{"formula": "adsorbed SiH₄ on a bare monoclinic WO₃ (001) surface", "case": "undissociated, 0.92 molecules/nm²", "xc": "rev-vdW-DF2//r2SCAN+rVV10", "remark": "not checked against measurements; at best metastable, as a reacted form is lower in r2SCAN+rVV10", "adsorption energy (negative if bound) [eV]": -0.40}
{"formula": "the reaction 3 NiCp(NO)(g) + AlCl3(g) + 21/2 H2(g) → Ni3Al(s) + 3 CpH(g) + 3 HCl(g) + 3 NH3(g) + 3 H2O(g)", "xc": "optB88-vdW//rev-vdW-DF2", "remark": "this method missed its lab check, putting depositions too far uphill", "electronic contribution to the reaction energy [eV]": -7.93, "free energy change of the reaction at 200 °C, 1 bar of each gas [eV]": -5.59, "free energy change of the reaction at 300 °C, 1 bar of each gas [eV]": -5.43, "free energy change of the reaction at 400 °C, 1 bar of each gas [eV]": -5.24}
{"formula": "saturated AlN(10-10) with one Al–NH₂ bond per topmost Al and one N–H bond per topmost N", "case": "band of the rock of CH3 bonded to C (mixed with the rock of CH2 bonded to C and N; the 3rd highest in wavenumber of 3 such; 2 modes per cell) at the reacting site after the step N-H* + Hf(NEtMe)4 → N-Hf(NEtMe)3* + HNEtMe, 0.9 nm² supercell", "xc": "r2SCAN+rVV10", "remark": "noisy force constants; the product may have lower forms", "position of the band's lowest-lying mode in the harmonic approximation [cm⁻¹]": 787, "maximum harmonic wavenumber among the band's modes [cm⁻¹]": 802}
{"formula": "wurtzite GaN with 8.33% B on the cation sublattice", "case": "fully relaxed, one Ga₄₄B₄N₄₈ SQS, uniform switching through the layered hexagonal (P6_3/mmc) structure", "xc": "r2SCAN+rVV10", "saddle-point volume per cation site [Å3]": 22.00, "c/a (TS)": 1.537, "theoretical band gap Eg (at the transition state) [eV]": 2.33}
{"formula": "freestanding (011)-oriented ZrO₂ thin film 8 cation layers thick, cut from the ferroelectric orthorhombic Pca2_1 phase", "case": "polar axis: c, adsorbate: O as peroxide, atoms added per face per cell: 3, cell area: 38 Å²", "xc": "one-shot HSE06 on r2SCAN+rVV10 orbitals and geometries", "remark": "this method missed its lab check; the k-mesh can miss a band edge", "bulk-referenced ionization potential of the positively polarized surface [eV]": 8.70, "IE from the bulk valence band edge (P⁻ face) [eV]": 9.52}
{"formula": "aqueous complexation reaction [Co(H₂O)₆]³⁺ + C₂H₃O₂⁻ = [Co(C₂H₃O₂)(H₂O)₅]²⁺ + H₂O", "case": "ligand, in any protonation state: acetate", "xc": "ωB97M-V/SMD//B3LYP-D4 with no outer waters", "remark": "this method missed its lab check; the method's mean absolute error on like measurements is 8.1 log units", "log K for binding at 25 °C": 17.3, "standard reaction free energy ΔG° at 25 °C [kJ/mol]": -98.8}
{"formula": "bare W(110) surface", "case": "O atom (bonded to 3 W of the surface) of reacted NO (split into N (on W) and O (on W)), adsorption density 0.88 nm⁻²", "xc": "PBEsol ΔSCF on r2SCAN+rVV10 geometries", "remark": "its lab check passed, but had no case like this; other products may be lower", "binding energy of the O 1s photoemission line (zero at the Fermi level, calibrated using one measured line) [eV]": 530.83}
{"formula": "fully oxygen-covered TiN(111), with the O adatoms extending the N sublattice and a third of them carrying H", "case": "C atom (in C5H14AlO; bonded to 3 H and C; one of 2 alike) of reacted AlMe2(OiPr) (turned into C5H14AlO (with H from the slab, on O)), adsorption density 1.08 nm⁻²", "xc": "RPBE ΔSCF on r2SCAN+rVV10 geometries", "remark": "its lab check passed, but had no case like this; an idealized termination; other products may be lower; the hole is probably overscreened in this small cell", "binding energy of the C 1s photoemission line (zero at the Fermi level, calibrated using one measured line) [eV]": 285.82}